DFT results

Calculations on a neutral titanium vacancy in tantalum titanium carbide Ta2TiC3 [P-3m1] (48-atom supercell, referenced to the pure elements) with PET-OMAD-S (machine-learned potential) yield a defect formation energy of 7.67 eV.